First-principles data

- hexagonal Bi2SnTi6 in P-62m: DFT-r2SCAN lightness in the CIE L*a*b* color space 73, CIE a* 0.00, CIELAB b* 1, C* value in CIELAB color space 1
- YPd3 in P63/mmc: DFT-r2SCAN real part ε1 of the complex permittivity for 633 nm light 9.4, imaginary relative permittivity (2nk) at 633 nm 15
- orthorhombic Au5Ba6P in Immm: DFT-r2SCAN DOS at the Fermi level 0.71 per eV per atom
- monoclinic TiCoPr2O6 in P21/c: r2SCAN+U bulk modulus 171 GPa
- monoclinic SnU2S6 in C2/m: r2SCAN+rVV10 magnetic moment per atom 0.00 μB per atom
- triclinic NiZnP2O7 in P-1: r2SCAN+U stiffness coefficient c11 132 GPa, stiffness coefficient c12 104 GPa, stiffness coefficient c13 89.0 GPa, stiffness coefficient c22 265 GPa, stiffness coefficient c23 99.6 GPa, stiffness coefficient c33 199 GPa
- triclinic SnGaAu in P-1: DFT-r2SCAN gold 5d occupation number per atom 9.5, occupied Au 5d band center relative to the Fermi level -5.42 eV, gallium 4s occupation number per atom 1.3, occupied Ga 4s band center relative to the Fermi level -6.36 eV, gallium 4p occupation number per atom 2.1, occupied Ga 4p band center relative to the Fermi level -3.90 eV
- hexagonal NbZrB4 in P6/mmm: DFT-r2SCAN stiffness coefficient c11 589 GPa, stiffness coefficient c12 91.1 GPa, stiffness coefficient c13 154 GPa, stiffness coefficient c33 446 GPa, stiffness coefficient c44 251 GPa